DFT results

Task: estimate the PBEsol+DMFT result for CaLaRu2Sn2 (P4mm).
Answer: long-time d-shell moment in the paramagnet (maximum over sites) 0.074 Bohr magnetons, max. d-shell μ$_{inst}$ 1.453 Bohr magnetons and quasiparticle mass enhancement 1/Z 1.081

Q: What does PBEsol+DMFT give for LaNiGe$_{2}$ (#166)?
A: The long-time d-shell moment in the paramagnet (maximum over sites) is 0.004 Bohr magnetons, the max. d-shell μ$_{inst}$ is 0.978 Bohr magnetons and the quasiparticle mass enhancement 1/Z is 1.074.

Q: What does PBEsol+DMFT give for CoPt3 (Pm-3m) (+1.2% shear strain between [110] and [001])?
A: The long-time d-shell moment in the paramagnet (maximum over sites) is 1.760 Bohr magnetons and the max. d-shell μ$_{inst}$ is 1.987 Bohr magnetons.

Task: estimate the PBEsol+DMFT result for MgCuZn$_{2}$Se$_{4}$ (#121).
Answer: long-time d-shell moment in the paramagnet (maximum over sites) 0.046 Bohr magnetons, max. d-shell μ$_{inst}$ 0.412 Bohr magnetons and quasiparticle mass enhancement 1/Z 1.017

Q: What does PBEsol+DMFT give for YRuZnSi$_{2}$ (#119)?
A: The long-time d-shell moment in the paramagnet (maximum over sites) is 0.166 Bohr magnetons, the max. d-shell μ$_{inst}$ is 1.422 Bohr magnetons and the quasiparticle mass enhancement 1/Z is 1.108.

Task: estimate the PBEsol+DMFT result for WCr$_{2}$ (#69).
Answer: long-time d-shell moment in the paramagnet (maximum over sites) 0.115 Bohr magnetons, max. d-shell μ$_{inst}$ 1.899 Bohr magnetons and quasiparticle mass enhancement 1/Z 1.192

Q: What does PBEsol+DMFT give for ZrTiP2O (C2/m)?
A: The long-time d-shell moment in the paramagnet (maximum over sites) is 0.014 Bohr magnetons, the max. d-shell μ$_{inst}$ is 1.475 Bohr magnetons and the quasiparticle mass enhancement 1/Z is 1.064.

Q: What does PBEsol+DMFT give for FePdCu$_{2}$ (#99)?
A: The long-time d-shell moment in the paramagnet (maximum over sites) is 2.607 Bohr magnetons and the max. d-shell μ$_{inst}$ is 2.786 Bohr magnetons.

Q: What does PBEsol+DMFT give for ZrNb2C2 (R-3m)?
A: The long-time d-shell moment in the paramagnet (maximum over sites) is 0.000 Bohr magnetons, the max. d-shell μ$_{inst}$ is 1.667 Bohr magnetons and the quasiparticle mass enhancement 1/Z is 1.057.

Q: What does PBEsol+DMFT give for V$_{5}$Pd (#65) (at 4.5 GPa)?
A: The long-time d-shell moment in the paramagnet (maximum over sites) is 0.304 Bohr magnetons, the max. d-shell μ$_{inst}$ is 1.970 Bohr magnetons and the quasiparticle mass enhancement 1/Z is 1.289.

Task: estimate the PBEsol+DMFT result for MgTi$_{2}$B$_{6}$ (#191) (on the lattice of MgSc2B6).
Answer: long-time d-shell moment in the paramagnet (maximum over sites) 0.086 Bohr magnetons, max. d-shell μ$_{inst}$ 1.553 Bohr magnetons and quasiparticle mass enhancement 1/Z 1.104

Task: estimate the PBEsol+DMFT result for SrNiAuZn (#160).
Answer: long-time d-shell moment in the paramagnet (maximum over sites) 0.074 Bohr magnetons, max. d-shell μ$_{inst}$ 0.893 Bohr magnetons and quasiparticle mass enhancement 1/Z 1.201